Compound, Space group, System, Method, Remark, Result
Er2Mn3Al, R-3m, -, DFT (r2SCAN), 4f moments left out, total magnetic moment per atom 0.00 Bohr magnetons per atom
Al2TaO5, P21/c, -, DFT (r2SCAN), -, calculated band gap E_g 0.28 eV
tantalum technetium oxide Ta2TcO7, I-4m2, "u: 3.0, double counting: following, bands: r2scan, kelvin: 600", "r2SCAN+DMFT at 600 K with U = 3 eV, paramagnetic", -, maximum single-axis long-lived local moment of the paramagnetic phase from DMFT 2.55 μ_B; maximum instantaneous local moment along a single axis (DMFT) 2.80 μ_B
gallium germanium telluride (0001), R-3m, -, r2SCAN+D4, -, surface energy per unit area 0.11 J/m^2
half-Heusler NiVSb, -, "double counting: fixed, kelvin: 600", r2SCAN+DMFT at 600 K with a fixed double counting, -, "magnetic-ion character at the poorer band edge in DMFT, set to 0 if gapless or if a wide band determines the gap 0.00 %"
vanadium copper silicide VCuSi, P2_1/c, -, DFT (r2SCAN), -, ΔE_f -0.34 eV per atom
erbium chromium cobalt silicide ErCrCoSi2, Cmme, (100) slab, DFT (r2SCAN), -, surface energy per unit area 1.81 J/m^2
SrP, P-62m, -, hybrid DFT (HSE06), -, calculated minimum direct band gap 1.86 eV
V2RuAg intermetallic, I-4m2, -, DFT (r2SCAN), -, ΔE_f 0.25 eV per atom
Mn4OsIr2Ga intermetallic, Pmm2, (112) slab, DFT (r2SCAN), -, surface energy per unit area 2.06 J/m^2
WNiBe intermetallic, Pnma, "(101) slab, spin polarization neglected", DFT (r2SCAN), -, workfunction 4.59 eV
BaV2Sb2, P21/m, -, DFT (r2SCAN), -, D_calc 5.80 g/cm^3; formation energy ΔE_cp relative to the most competing phases 66 meV per atom; cohesion energy 3.89 eV per atom; DOS at E_F 0.46 per eV per atom
yttrium titanium oxide Y3TiO6, P-1, -, r2SCAN+U, -, atomic volume 13.9 Å3/atom
chalcopyrite MgSiSb2 (110), -, -, DFT (r2SCAN), -, surface energy per unit area 0.56 J/m^2
GaInGe2Te, R3m, -, r2SCAN+rVV10, -, total magnetic moment per atom 0.00 Bohr magnetons per atom
CuO, Cccm, -, hybrid DFT (HSE06), -, average altermagnetic spin splitting (HSE06) 0.198 eV
Ge2TeSe, R-3m, -, r2SCAN+rVV10, -, D_calc 6.08 g/cm^3; formation energy ΔE_cp relative to the most competing phases 74 meV per atom; cohesion energy 3.41 eV per atom
MnCoGe2, Pmmm, -, DFT (r2SCAN), the magnetic order is undecided, largest site-resolved magnetic moment 3.01 μ_B; J_s 0.29 T; unsigned degree of spin polarisation at E_F 10 %; energy change from FM to the most stable non-FM ordering -2 meV per magnetic atom
BeSi2O5, Pmmn, -, hybrid DFT (HSE06), -, total magnetic moment per atom 0.00 Bohr magnetons per atom
MnNi4Be2Ga intermetallic, P4/mmm, -, DFT (r2SCAN), -, ΔE_f -0.31 eV per atom
keutschite (Cu2AgAsS4), -, (110) slab, r2SCAN+rVV10, may be polar, surface energy per unit area 0.54 J/m^2
zinc gold fluoride ZnAuF3, P-1, -, DFT (r2SCAN), -, D_calc 8.06 g/cm^3; DOS at E_F 0.10 per eV per atom
FeCoP, P-62m, -, OFR2, -, largest site-resolved magnetic moment 1.86 μ_B; J_s 0.77 T; unsigned degree of spin polarisation at E_F 46 %; energy change from FM to the most stable non-FM ordering 51 meV per magnetic atom
Ti4CO2, C2/m, -, r2SCAN+rVV10, -, ΔE_f -1.94 eV per atom